| compound | space group | functional | remark | largest atomic moment [μB] | magnetisation [T] |
|---|---|---|---|---|---|
| MnRuO₄ | I4₁md | r²SCAN+U | the magnetic order is undecided | 2.69 | 0.00 |